Within r2SCAN meta-GGA, Ag16Hg7AuGe8O32 in P1 (remark: the magnetic order is undecided) is found to have a net magnetic moment μ of 0.02 μB/atom. Within r²SCAN+rVV10, BaCaNi in P21/m is found to have a net magnetic moment μ of 0.00 μB/atom. Bi2O4Zn in P4/ncc was studied in r2SCAN meta-GGA, where its net magnetic moment μ equals 0.00 μB/atom. Within r2SCAN meta-GGA, ordered Ag2Te0.5Se0.5 in P21 is found to have a net magnetic moment μ of 0.00 μB/atom. Within r²SCAN+rVV10, AlZn3Zr2 in Pmm2 is found to have a net magnetic moment μ of 0.00 μB/atom. AsCuPdSe2 in P21/c was studied in r²SCANh, where its net magnetic moment μ equals 0.00 μB/atom. AsTeZr in Immm was studied in r²SCAN+rVV10, where its net magnetic moment μ equals 0.00 μB/atom. cubic aluminum arsenide was studied in r²SCAN+rVV10, where its net magnetic moment μ equals 0.00 μB/atom. Ru2Be2Ga in P4/mbm was studied in r2SCAN meta-GGA, where its net magnetic moment μ equals 0.00 μB/atom. Within r2SCAN meta-GGA, SSe2Ta2 in P21/m is found to have a net magnetic moment μ of 0.00 μB/atom. O56TaV15Zr8 in R3 was studied in r2SCAN meta-GGA, where its net magnetic moment μ equals 0.00 μB/atom. Within r2SCAN meta-GGA, Zr2InN in R-3m is found to have a net magnetic moment μ of 0.00 μB/atom. Within r2SCAN meta-GGA, Tl2SiSe3 in P-1 is found to have a net magnetic moment μ of 0.00 μB/atom. Cd2P2Sr in P-3m1 was studied in r²SCAN+rVV10, where its net magnetic moment μ equals 0.00 μB/atom. Within r2SCAN meta-GGA, Cs16F15O in R-3m (remark: the magnetic order is undecided) is found to have a net magnetic moment μ of 0.03 μB/atom. Ca5HgRh2 in I4/mcm was studied in r2SCAN meta-GGA, where its net magnetic moment μ equals 0.14 μB/atom. Ca3MnO4 in C2/m was studied in r²SCAN+U, where its net magnetic moment μ equals 0.00 μB/atom. Within GGA-PBEsol, Dy2FeN3 in Immm (remark: 4f moments left out) is found to have a net magnetic moment μ of 0.00 μB/atom. Within r2SCAN meta-GGA, Ba2GeN in P21/c is found to have a net magnetic moment μ of 0.00 μB/atom. Within HSE06 hybrid DFT, Ba5O2Sb2 in P4/mmm is found to have a net magnetic moment μ of 0.00 μB/atom. Ga3LaSr in Cmcm was studied in r²SCAN+rVV10, where its net magnetic moment μ equals 0.00 μB/atom. Within r2SCAN meta-GGA, BiO8Pr2V in I-4m2 (remark: 4f moments left out) is found to have a net magnetic moment μ of 0.00 μB/atom. Within optB86b-vdW, Br2CaO2Pb2 in C2/m is found to have a net magnetic moment μ of 0.00 μB/atom. Ag2BeS3SeSn in Cm was studied in r²SCAN+rVV10, where its net magnetic moment μ equals 0.00 μB/atom.